With r2SCAN meta-GGA, we obtain for Cl solute at the (10$\bar{1}$3)[1$\bar{2}$10] STGB in hcp Ru (substituting for Ru, 2.25 solute atoms per nm²) a closest Cl-Ru approach of 2.34 Å, a Bader charge of the Cl solute of -0.52 e and a GB expansion along the plane normal, referenced to the clean GB of 0.01 Å.